| Crystal | Symmetry | System | measured | Theory | Remark | Formation energy [eV/atom] |
|---|---|---|---|---|---|---|
| InBNAs | P-6m2 | - | - | PET-MAD-S 1.6+D3(BJ) (machine-learned potential) | - | 0.3 |
| PbSbAsO6 | P312 | - | - | DFT (r2SCAN) | - | -1.5 |
| InB3N2P2 | Imm2 | - | - | r2SCAN+rVV10 | doubtful: it includes the strain energy of another functional's geometry | 0.0 |
| ReMoS2Se2 | P3m1 | - | - | SCAN | doubtful: it includes the strain energy of another functional's geometry | -0.5 |
| HfZrGa6 | I4mm | - | - | DFT-PBEsol | - | -0.5 |
| CdS | P63/mmc | - | CdS (P63mc): formation enthalpy -149 kJ/mol (298 K) | DFT-PBE | - | -0.5 |
| Ga3PAs2 | P3m1 | - | - | WC | - | -0.3 |
| Zr4TiN5 | C2/m | - | - | rVV10 | doubtful: it includes the strain energy of another functional's geometry | -1.8 |
| VNiCd | Amm2 | - | - | DFT-PBE | - | 0.3 |
| Ni7Ru | Im-3m | - | - | SevenNet-l3i5 (machine-learned potential) | - | 0.1 |
| TiHfGe2Si2 | C2 | - | - | optB88-vdW | - | -0.3 |
| AgRu3 | Pm-3m | - | - | PBE+D3(BJ) | - | 0.6 |
| Pb2ZrTiO6 | P4/mmm | started as P4/mmm | - | SevenNet-l3i5 (machine-learned potential) | - | -2.3 |
| TiSnS4 | P-3m1 | - | - | rev-vdW-DF2 | - | -1.0 |
| Sb4GaVSe10 | Cm | - | - | PW91 | doubtful: it includes the strain energy of another functional's geometry | -0.3 |
| Co5Ni3Ge4 | Pmm2 | - | - | AM05 | doubtful: it includes the strain energy of another functional's geometry | -0.3 |